Calculated properties

GGA-PBEsol run on cubic CaAgLaGa (#216) finished: mean density of states in a window of roughly ±0.2 eV centred on E_F = 0.679 states/eV per atom, mean carrier speed at the Fermi energy = 4.219 10⁵ m/s, Voigt–Reuss–Hill shear modulus = 24.01 GPa, Hill Young's modulus E_H = 62.53 GPa, elastic stiffness coefficient c11 = 72.46 GPa, elastic stiffness coefficient c12 = 42.82 GPa
r²SCAN run on cubic ZrAuCuSn (#216) finished: mean density of states in a window of roughly ±0.2 eV centred on E_F = 0.409 states/eV per atom
DFT-LDA run on Sn3S2Se2Te2 (P3m1) finished: mean density of states in a window of roughly ±0.2 eV centred on E_F = 0.323 states/eV per atom
WC run on tetragonal CdPdAu6 (#139), at 6 GPa finished: mean density of states in a window of roughly ±0.2 eV centred on E_F = 0.304 states/eV per atom
HSE run on TaAl (Cmcm) finished: mean density of states in a window of roughly ±0.2 eV centred on E_F = 0.306 states/eV per atom
PBEsol+SOC run on C38-type MnAlGe, -2% biaxial strain in the (110) plane finished: mean density of states in a window of roughly ±0.2 eV centred on E_F = 0.521 states/eV per atom, maximum local spin moment = 2.001 μB, maximum absolute site-resolved orbital moment m_orb = 0.022 μB; vs experiment: unstrained MnAlGe (Cu2Sb type, P4/nmm): ordered moment 1.7 μB (for Mn, M(I) site)
N12 run on tetragonal Ag2CdVTe4 (#121), -1.5% uniaxial strain along [001] finished: mean density of states in a window of roughly ±0.2 eV centred on E_F = 0.381 states/eV per atom, spin polarisation near the Fermi level = 98.07 %, maximum local spin moment = 1.092 μB, energy relative to the unstrained structure = 0.402 meV/atom, uniaxial stress (tension positive) = -0.298 GPa
GGA-PBEsol run on hexagonal Ca2AuCuP2 (#187), +1% biaxial strain in the (10-10) plane finished: mean density of states in a window of roughly ±0.2 eV centred on E_F = 0.234 states/eV per atom, energy relative to the unstrained structure = 1.727 meV/atom, average in-plane stress (tensile positive) = 1.336 GPa
r²SCAN run on monoclinic Al4AsSbBi2 (#10) (remark: doubtful) finished: mean density of states in a window of roughly ±0.2 eV centred on E_F = 0.464 states/eV per atom
DFT-LDA run on tetragonal Cu3Al (#139) finished: mean density of states in a window of roughly ±0.2 eV centred on E_F = 0.301 states/eV per atom, mean carrier speed at the Fermi energy = 9.590 10⁵ m/s
GGA-PBEsol run on tetragonal Au4Cu (#139) finished: mean density of states in a window of roughly ±0.2 eV centred on E_F = 0.304 states/eV per atom, isotropically averaged Drude plasma energy = 8.482 eV, in-plane Drude plasma frequency = 8.625 eV, bare c-axis plasma frequency ω_p,c = 8.188 eV, product of resistivity and electron mean free path, averaged over directions = 8.537 10⁻¹⁶ Ω m², bulk resistivity × MFP, basal plane = 8.157 10⁻¹⁶ Ω m²
TM run on hexagonal Sc3In4Si2 (#189) finished: mean density of states in a window of roughly ±0.2 eV centred on E_F = 0.524 states/eV per atom
DFT-LDA run on rhombohedral Ga5N3P2 (#160) finished: mean density of states in a window of roughly ±0.2 eV centred on E_F = 0.049 states/eV per atom
r2SCAN+SOC run on PdPt5Ag2 (Immm) finished: mean density of states in a window of roughly ±0.2 eV centred on E_F = 0.856 states/eV per atom
r²SCAN run on orthorhombic Pb7C3 (#44) finished: mean density of states in a window of roughly ±0.2 eV centred on E_F = 0.350 states/eV per atom
GGA-PBEsol run on WMo7 (Cmmm) finished: mean density of states in a window of roughly ±0.2 eV centred on E_F = 0.547 states/eV per atom